Calculated properties

[rSCAN] PtNiSe2, atomically thin sheet (remark: doubtful): work function = 5.3 eV
[PBE+D3(BJ)] NbS2, sheet: work function = 6.0 eV